When Zr5FePt2(100) [Pbam] (10.7 Å thick film) is calculated with hybrid DFT (HSE06) (remark: doubtful: it includes the strain energy of another functional's geometry), the surface energy is 1.55 J/m². We ran HSEsol on Ni3Te2Se4(110) [C2/m] (10.8 Å thick film) and found that its work function is 5.44 eV. We ran DFT-PBEsol on BaSn5Te6 [C2/m] (remark: without LO-TO splitting) and found that its top optical phonon is 122 cm⁻¹. We ran r²SCAN+SOC on a neutral Hf-on-Al antisite (site 3 of 4) in ScHf2Al9 [P4/mmm] (24-atom cell, from the pure elements) (remark: doubtful: it includes the strain energy of another functional's geometry) and found that its defect formation energy is 0.63 eV. We ran r²SCAN+rVV10 on Mg3Tl4Al2 [C2/m] and found that its energy of formation is 0.14 eV per atom. We ran HSE12 on a neutral Ga vacancy (8-fold site) in Ru3PtGa4 [R-3m] (32 atoms/cell) (remark: doubtful: the average over energy may be far from the value at the Fermi level itself, and can even change the other way) and found that its density of states within about 0.4 eV of the Fermi level is 0.261 states/eV per atom. We ran DFT (r2SCAN) on a S atom occupying a N lattice site (site 2 of 5) in Sr3Ga3N5 [P-1] (1 of 20 replaced) and found that its lattice constant a is 6.008 Å, its lattice constant b is 7.297 Å, its lattice constant c is 8.781 Å, its mean distance from the doped site to its 2 nearest neighbours is 2.355 Å and its change in volume per atom is 3.472 %. We ran DFT-PBEsol on a La atom occupying a Ca lattice site in CaPd4P2 [P4_2/mnm] (1 of 4 replaced) and found that its density of states within about 0.4 eV of the Fermi level is 0.531 states/eV per atom.